DFT results

## loss of a neutral Cl atom from gaseous VCl⁻ to give V⁻
ωB97M-V//ωB97X-D3(BJ) results
remark: not checked against measurements
dissociation energy (T = 0 K): 4.99 eV

## the gas-phase dissociation AlMe3(SMe2)⁺ → AlMe2(SMe2) + CH3⁺
ωB97M-V//ωB97X-D3(BJ) results
remark: not checked against measurements
dissociation energy (T = 0 K): 5.52 eV

## the gas-phase dissociation NbO2Br⁻ → NbO2 + Br⁻
ωB97M-V//ωB97X-D3(BJ) results
remark: not checked against measurements
dissociation energy (T = 0 K): 3.33 eV

## gas-phase reaction IrHCl⁻ → IrCl⁻ + H
ωB97M-V//ωB97X-D3(BJ) results
remark: not checked against measurements; a ground state's spin is unsure
dissociation energy (T = 0 K): 3.80 eV

## gas-phase fragmentation of the NbCl anion to Cl⁻ and neutral Nb
ωB97M-V//ωB97X-D3(BJ) results
remark: not checked against measurements; a ground state's spin is unsure
dissociation energy (T = 0 K): 1.96 eV

## gas-phase Ga⁻ loss from Ga(OAc)⁻ with OAc as the neutral fragment
ωB97M-V//ωB97X-D3(BJ) results
remark: not checked against measurements; an atom's spin-orbit lowering may be too small; more diffuse functions might bind the anion more; the ion is at best metastable
dissociation energy (T = 0 K): 4.53 eV

## MoF3⁺ formation from gaseous MoF4⁺ by neutral loss of F
ωB97M-V//ωB97X-D3(BJ) results
remark: not checked against measurements
dissociation energy (T = 0 K): 4.47 eV

## PHBr2⁺ → H⁺ + PBr2 in the gas phase
ωB97M-V//ωB97X-D3(BJ) results
remark: not checked against measurements
dissociation energy (T = 0 K): 7.12 eV

## gas-phase dissociation Ga(OEt)2⁺ → Ga(OEt) + OEt⁺ (rearranged)
ωB97M-V//ωB97X-D3(BJ) results
remark: not checked against measurements
dissociation energy (T = 0 K): 0.70 eV

## gas-phase dissociation Zr(NMe2)2(OH)2⁻ → Zr(NMe2)2(OH) + OH⁻
ωB97M-V//ωB97X-D3(BJ) results
remark: not checked against measurements; the ion is at best metastable
dissociation energy (T = 0 K): 3.25 eV

## gas-phase dissociation Zr(vinyl)Cl3⁺ → ZrCl3⁺ + C2H3
ωB97M-V//ωB97X-D3(BJ) results
remark: not checked against measurements
dissociation energy (T = 0 K): 1.86 eV

## CuF(OH)⁺ → OH⁺ + CuF (gas phase)
ωB97M-V//ωB97X-D3(BJ) results
remark: not checked against measurements; the double hybrid and the other functionals disagree; a ground state's spin is unsure
dissociation energy (T = 0 K): 4.64 eV